DD-PBE0 on HSE06 geometries predicts that a defect pair of Hf at the Al position and a vacancy on the N sublattice in 2H-AlN (charge -1, spin 1/2, about C1 symmetry, nucleus: Al with 3 N at 1.93 to 1.96 Å, 2.84 Å from the atom with the most spin) (remark: the isotropic part lacks core polarization) has an isotropic component of the aluminum-27 hyperfine interaction of 190 MHz and a ²⁷Al anisotropic hyperfine constant b (A∥ = a + 2b) of 14.2 MHz.
HSE06 hybrid DFT predicts that Mo at the Al position in alpha-Al2O3 (charge +1, spin 1, about C1 symmetry, nucleus: Al with 6 O at 1.82 to 2.01 Å, 2.87 Å from the atom with the most spin) (remark: the isotropic part lacks core polarization) has an isotropic component of the aluminum-27 hyperfine interaction of 6.03 MHz and a ²⁷Al anisotropic hyperfine constant b (A∥ = a + 2b) of 0.81 MHz.